DFT results

Crystal; Space group; System; Functional; Result
HfTiN2; #187; under +1.5% shear between [11-20] and [1-100]; DFT-PBEsol; "near-Fermi-level density of states (DOS, window half-width ≈ 0.2 eV) 0.273 states/eV per atom; strain energy 1.392 meV/atom; shear stress 2.881 GPa"
TaMoGeSi3; Amm2; +1.5% biaxial strain in the (001) plane, other dimensions held; DFT-PBEsol; "nearest-neighbor distance averaged over all atoms 2.661 angstrom; distance from molybdenum to the closest atom in its first coordination shell 2.679 angstrom; distance from molybdenum to the furthest atom in its first coordination sphere 2.694 angstrom"